First-principles data

Crystal  Space group  System  Functional  Remark  Result
WAlAs  No. 107  (110)-oriented surface, 9.3 Å slab  DFT (PBE)  -  workfunction 4.10 eV
Sb4Se3Te3  C2/m  -  PET-MAD-S 1.6+D3(BJ) (machine-learned potential)  -  cell volume per atom 30.0 Å³/atom
InGaSbAs  No. 156  (11-20)-oriented surface, 4.2 Å slab  DFT-LDA  -  ionization potential 5.39 eV
Hf₄Se₃Te₅  No. 156  -  PBE+D3(BJ)  -  E_form -1.00 eV/atom
erbium tantalate  No. 119  (100)-oriented surface, 8.0 Å slab  DFT (PBEsol)  -  ⟨dNN⟩ 1.965 angstrom; separation of the film's two opposite outermost atomic planes 6.895 angstrom; smallest interatomic separation 1.814 angstrom
WMoN₂  No. 194  antimony on the tungsten site (Sb_{W}), 12.5% Sb substitution  r²SCAN+rVV10  -  electronic density of states near the Fermi level (within about 0.4 eV) 0.391 states/eV per atom
HfSn  P213  (001) surface, 11.2 Å film  DFT (PBE)  doubtful: it includes the strain energy of another functional's geometry  E_surf 1.15 J/m2
HfZrGa  Ima2  -  DFT (PBEsol)  -  cell volume per atom 19.4 Å³/atom
Mg₄Sn₃SiN₈  No. 156  -  r2SCAN meta-GGA  doubtful: the gap is so narrow that the bands may be inverted  electron effective mass m* 0.12 m_0
vanadium phosphide  -  (10-10) surface slab, thickness ≈ 8 Å, S substituted for the outermost P  DFT-LDA  doubtful  net magnetization 0.00 Bohr magnetons per atom
WMoS2Te2  Cm  sheet, 3 layers  LAK  -  computed E_gap 0.00 eV
tellurium  No. 152  antimony at a substitutional site (Sb_{Te}), 1 in every 27 substituted  r²SCAN+D3(BJ)  -  computed energy gap between occupied and unoccupied states 0.000 eV
Be₃ZnO₄  No. 38  (010)-oriented surface, 10.2 Å slab  DFT (PBE)  -  workfunction 4.60 eV
FeNi₆Sb  No. 123  neutral iron-site vacancy (V_{Fe}), 32 atoms per supercell  DFT (PBEsol)  -  average outward relaxation of the first-neighbor shell around the defect -0.022 angstrom; maximum host-atom displacement Δr_max 0.059 angstrom
CaBiS₂F  No. 129  -  r²SCAN+D3(BJ)-ATM  -  cell volume per atom 21.3 Å³/atom
HP3-silicon disulfide  -  neutral sulfur-site vacancy (V_{S}), 30 atoms per supercell  PBE+D3(BJ)  -  computed widest band gap in the vicinity of the Fermi level 2.790 eV; computed energy gap between occupied and unoccupied states 2.790 eV
Sc₂InN₃  No. 12  -  HSEsol  -  computed E_gap 2.61 eV
Lu₂Sc₂As₃P  No. 139  -  PET-MAD-S 1.6 (machine-learned potential)  -  E_form -1.67 eV/atom
GeSiO4  P21  neutral F interstitial, 24-atom cell  LAK  -  total spin magnetic moment of the cell 1 μ_B; max. atomic spin moment ms 0.593 μ_B
ZrMo₂S₆  No. 8  freestanding sheet, 1 layer thick  PBE+D3(BJ)  -  E_form -0.97 eV/atom
PtS2  P-3m1  sheet, 4 layers  DFT-LDA  -  ionization potential 5.51 eV
CdZn₂O₃  No. 44  -  DFT (PBEsol)  -  E_form -1.32 eV/atom
Mg₂STe  No. 8  (010)-oriented surface, 4.3 Å slab  SevenNet-l3i5 (machine-learned potential)  -  E_surf 0.27 J/m2
TaNb₃O₁₀  No. 8  -  DFT-LDA  -  E_form -3.16 eV/atom
rock-salt yttrium monosulfide  -  (001)-oriented surface, 21.8 Å slab  r2SCAN meta-GGA  -  workfunction 2.28 eV
NaSbO2  C2/c  (110) surface, 9.2 Å film  DFT (PBEsol)  -  CBM depth below vacuum 2.30 eV
HfSn₂SiO₈  No. 35  germanium on the tin site (Ge_{Sn}) (site 1 of 2), 1 in every 8 substituted  DFT (PBEsol)  -  length of lattice vector a 6.519 angstrom; unit-cell parameter b 6.559 angstrom; c lattice constant 6.129 angstrom; average nearest-neighbor distance at the 6-coordinate dopant site 1.950 angstrom; change in average atomic volume -1.435 %
orthorhombic nickel monosilicide  No. 62  (110)-oriented surface, 8.4 Å slab  DFT (PBE)  -  ⟨dNN⟩ 2.235 angstrom; separation of the film's two opposite outermost atomic planes 7.406 angstrom; smallest interatomic separation 2.156 angstrom
CuNi₇  No. 225  zinc on the nickel site (Zn_{Ni}) (next to 12 Ni), 1 in every 28 substituted  r2SCAN meta-GGA  doubtful: it includes the strain energy of another functional's geometry  substitution energy -0.37 eV
Ti₂CoAl₃  No. 25  -  PET-OMat-S (machine-learned potential)  -  bulk modulus B0 120 GPa
YTaSi₂  No. 26  (010)-oriented surface, 15.9 Å slab  DFT (PBE)  -  workfunction 3.29 eV
InGaAl₂O₆  No. 146  -  mBJ  -  computed widest band gap in the vicinity of the Fermi level 4.784 eV; computed energy gap between occupied and unoccupied states 4.784 eV